Calculated properties

With PET-OMAD-S+D3(BJ) (machine-learned potential), we obtain for ordered In₀.₅Ga₀.₅Se₀.₅Te₀.₅ (#160) a formation enthalpy of -0.34 eV atom⁻¹.
Calculations on HfSiC2 (P3m1) (on the lattice of TiSiC2) with PBE yield an electron band mass of 0.73 m₀.
With PBE, we obtain for intermetallic LiPt₂ (#227) a minimum optical phonon frequency ω_min at the Γ point (imaginary modes negative) of 40.74 1/cm.
With PBEsol, we obtain for In2AlN3 (Cmc21) (-2% uniaxial strain along [010]) a volume of 13.4 Å³/atom.
Calculations on Tl₂ZnTiS₄ (thallium zinc titanium sulfide) (#12) with PBE yield a hole effective mass (harmonic mean over directions) of 0.559 m₀.
With PBE, we obtain for Sc₃P₂ (scandium phosphide) (#83) (biaxial ε∥ = -1.5%, (001) plane) a volume of 18.9 Å³/atom.
With PBEsol, we obtain for intermetallic Co₁₅Al₄ (#123) (biaxial ε∥ = -3%, (001) plane) a volume of 11.1 Å³/atom.
Calculations on low-temperature lithium arsenate with PBE yield a first-shell Li bond distance (max.) of 2.023 Å.